Compound	Space group	Method	Volume [Å³/atom]
CrF$_{2}$SeSn	No. 123	DFT-r2SCAN	18.1
Er$_{2}$Se$_{6}$Tl$_{3}$Y	No. 12	r2SCAN+rVV10	28.1
ordered K$_{1.5}$Na$_{0.5}$S	No. 72	r2SCAN+rVV10	28.9
Ag$_{4}$PdSr	No. 216	DFT-r2SCAN	20.1